{"compound": "CaC", "space_group": "C2/m", "method": "r2SCAN+rVV10", "interlayer distance in the bulk crystal [Å]": 6.64, "minimum interatomic separation between neighbouring layers [Å]": 4.10}
{"compound": "NpCl3F", "space_group": "C2/m", "method": "r2SCAN+rVV10", "interlayer distance in the bulk crystal [Å]": 5.30, "minimum interatomic separation between neighbouring layers [Å]": 3.15}
{"compound": "V2O5", "space_group": "Pnma", "method": "r2SCAN+rVV10", "interlayer distance in the bulk crystal [Å]": 4.52, "minimum interatomic separation between neighbouring layers [Å]": 2.85}
{"compound": "Ca2Cu", "space_group": "Pnma", "method": "r2SCAN+rVV10", "interlayer distance in the bulk crystal [Å]": 7.23, "minimum interatomic separation between neighbouring layers [Å]": 3.91}